Task: estimate the r2SCAN meta-GGA result for PdCu6Zn2 (C2/m).
Answer: (ρλ)_max (worst transport axis) 11.5 ×10⁻¹⁶ Ω m²